Computed values

Crystal & Space group & Case & Theory & Remark & Result \\
\hline
intermetallic Ru$_2$Al$_3$ & #139 & Os dissolved, rich limits from the elemental reference phases or the onset of spontaneous vacancy formation, neglecting secondary compound phases & optB86b-vdW on r2SCAN geometries & the same calculation in r2SCAN missed its lab check; this route is in doubt & activation energy for Ru-vacancy-mediated diffusion at equilibrium under Ru-rich conditions, referenced to the most stable site 5.32 eV; equilibrium activation energy for diffusion by the Al vacancy mechanism, relative to its most stable site (Ru-rich limit) 3.19 eV; equilibrium activation energy for diffusion by the Ru vacancy mechanism, relative to its most stable site (Al-rich limit) 3.65 eV; activation energy for Al-vacancy-mediated diffusion at equilibrium under Al-rich conditions, referenced to the most stable site 7.09 eV \\
intermetallic RuTi & #221 & La dissolved, rich limits from the elemental reference phases or the onset of spontaneous vacancy formation, neglecting secondary compound phases & r2SCAN & this method missed its lab check; may not be converged with the cell's size; this route is in doubt & activation energy for Ru-vacancy-mediated diffusion at equilibrium under Ru-rich conditions, referenced to the most stable site 9.89 eV; equilibrium activation energy for diffusion by the Ru vacancy mechanism, relative to its most stable site (Ti-rich limit) 4.80 eV \\